DFT results

Zn2Sn2GeO8 [C2/m], (100) surface, 15.6 Å film | r2SCAN | electron affinity 5.32 eV
Y2CuAl3 [P63/mmc], (10-10) surface, 4.8 Å film | HSE06 | theoretical band-gap energy 0.00 eV
HfPbK2Se4 [P2/m], neutral K-on-Pb antisite, 32-atom cell, from the pure elements | r2SCAN+rVV10 | formation energy -0.36 eV
TlNa2SbI6 [R3], neutral Na vacancy (site 1 of 2), 30-atom cell | r2SCAN+D4 (remark: doubtful: the moment doesn't fit the electron count, so bands are partly filled on this k-mesh) | net spin magnetisation per cell 0.556 μB | maximum spin magnetic moment on a single atom 0.099 μB
Sn6Te3Se2 [C2/m] | AM05 (remark: doubtful: it includes the strain energy of another functional's geometry) | mixing enthalpy with respect to C2/m Sn6Se5 and C2/m Sn6Te5 -5.845 meV per atom
Ruddlesden-Popper ZrBa2O4 [I4/mmm], substitutional Ir on the Zr site, 1 in 5 | PBEsol | net spin magnetisation per cell 1 μB | maximum spin magnetic moment on a single atom 0.478 μB
AuAgCo4Zr6 [I4/mmm] | HSE06 | theoretical band-gap energy 0.00 eV
CuPt2, (001) film, about 11 Å thick, with Pd for the outermost Pt | LDA | N(E) within ~0.2 eV of E_F 1.271 states/eV per atom